DFT results

HSE06 hybrid DFT gives orthorhombic SnSi₂Ge₃ in C222₁ a calculated band gap of 1.0 eV.
DFT (PBEsol) gives trigonal TaHfS₃Te in P3m1 (at 0.5 GPa) a density of states within about 0.2 eV of the Fermi level of 0.527 states/eV per atom.
DFT (PBEsol) gives SnSi7C4Ge4 in P3m1 a formation energy of 0.3 eV/atom.
LAK predicts that trigonal Hg₃Zn₃S₅Se in P3m1 (remark: doubtful: it includes the strain energy of another functional's geometry) has a formation energy of -0.5 eV/atom.
PBE+U gives CsZnNiF6 in Imma a volume of 16 Å³/atom.
PW91 gives MnNbAs2 in P-3m1 (-1% biaxial strain in the (0001) plane) a magnetic moment of 0.5 μB/atom.
DFT (PBEsol) gives Ba2SnTiO6 in Fm-3m (remark: doubtful: it includes the strain energy of another functional's geometry) an energy relative to the P4/mmm structure of -13.43 meV/atom.
PET-MAD-S 1.6+D3(BJ) (machine-learned potential) predicts that a sheet of GaTe (uniaxially strained in-plane by +3%, normal to a shortest lattice vector) (remark: without LO-TO splitting) has a highest zone-center phonon of 289 cm-1.
HSE06 hybrid DFT gives orthorhombic LaMoP₃ in Ama2 a calculated band gap of 0.0 eV.
DFT (PBEsol) predicts that orthorhombic Al₄PAs₃ in Pmm2 (+2% (001) biaxial strain) has a lowest optical phonon at the zone centre (negative if imaginary) of 88.15 cm⁻¹.
SevenNet-0 (machine-learned potential) gives AuBiTe2O8 in P2 (remark: doubtful: it relaxed to a cell whose proportions differ from the given one's by over 8%) a volume of 15 Å³/atom.
DFT (PBE) gives monoclinic TaVSe₅ in Pm a shortest distance from V to its first shell of neighbours of 2.357 Å and a longest distance from V to its first shell of neighbours of 2.596 Å.
PBE+D3(BJ) predicts that α-PtO₂ in P3̄m1 (+1.2% (0001) biaxial strain) has an energy relative to the unstrained cell of 4.265 meV/atom and a mean in-plane stress, positive in tension of 4.954 GPa.
PET-OMAD-S+D3(BJ) (machine-learned potential) predicts that monoclinic GeSi₂N₄ in P2₁/m (+0.8% (001) biaxial strain) has a volume of 11 Å³/atom.
BLYP gives cubic Fe₃NiN in Pm3̄m (+1.5% uniaxial deformation along [110]) a density of states at the Fermi level of 0.915 states/eV per atom, a spin polarisation near the Fermi level of -57.96 % and a largest spin moment on one atom of 2.313 μB.
DFT (PBEsol) predicts that orthorhombic TiSi in Cmmm (remark: without LO-TO splitting) has a highest zone-center phonon of 364 cm-1.